DFT results

Ca<sub>6</sub>Pd<sub>5</sub>Sn [#71], 119Sn Mössbauer spectrum
functional: r2SCAN
isomer shift against CaSnO3 or SnO2 (Sn): 2.14 mm/s

AgAuSn [R-3m], 119Sn Mössbauer spectrum
functional: r2SCAN
isomer shift against CaSnO3 or SnO2 (Sn): 2.46 mm/s
quadrupole splitting (Sn): 0.04 mm/s

Ba<sub>2</sub>Ir<sub>2</sub>In<sub>3</sub>Sn [#8], 119Sn Mössbauer spectrum
functional: r2SCAN
isomer shift against CaSnO3 or SnO2 (Sn): 1.84 mm/s
quadrupole splitting (Sn): -0.91 mm/s
field gradient Vzz (Sn): 10.7 ×10²¹ V/m²
field gradient's asymmetry (Sn): 0.38

Fe<sub>3</sub>Sn [#139], 119Sn Mössbauer spectrum
functional: r2SCAN
isomer shift against CaSnO3 or SnO2 (Sn): 1.36 mm/s
quadrupole splitting (Sn): -0.06 mm/s
field gradient Vzz (Sn): 0.70 ×10²¹ V/m²
field gradient's asymmetry (Sn): 0.00

SnGeS<sub>2</sub> [#11], 119Sn Mössbauer spectrum
functional: r2SCAN+rVV10
isomer shift against CaSnO3 or SnO2 (Sn): 3.23 mm/s
quadrupole splitting (Sn): 1.23 mm/s
field gradient Vzz (Sn): -14.7 ×10²¹ V/m²
field gradient's asymmetry (Sn): 0.17

Hg<sub>2</sub>SnI<sub>2</sub> [#65], 119Sn Mössbauer spectrum
functional: r2SCAN+rVV10
isomer shift against CaSnO3 or SnO2 (Sn): 3.37 mm/s
quadrupole splitting (Sn): 1.62 mm/s
field gradient Vzz (Sn): -19.5 ×10²¹ V/m²
field gradient's asymmetry (Sn): 0.03

Nb<sub>6</sub>AlSn [#200], 119Sn Mössbauer spectrum
functional: r2SCAN
isomer shift against CaSnO3 or SnO2 (Sn): 1.43 mm/s
quadrupole splitting (Sn): 0.00 mm/s

BaAg<sub>2</sub>SnGe [#129], 119Sn Mössbauer spectrum
functional: r2SCAN
isomer shift against CaSnO3 or SnO2 (Sn): 2.26 mm/s
quadrupole splitting (Sn): 1.33 mm/s
field gradient Vzz (Sn): -16.1 ×10²¹ V/m²
field gradient's asymmetry (Sn): 0.00